Simulation summary

ScBi7O4S8 in I4mm | rev-vdW-DF2 | electron effective mass: 0.36 electron masses
PbMgAsO₄Cl in C2/c | HSE06 hybrid DFT | mean distance from Cl to its 2 nearest neighbours: 2.329 Å
Pd₅Au₄Ag₂ (100) in P1̄, 14.3 Å slab | HSE06 hybrid DFT | work function: 4.96 eV
Hf5C4N in C2/m, (110) surface, 12.3 Å film | r2SCAN meta-GGA | work function: 3.59 eV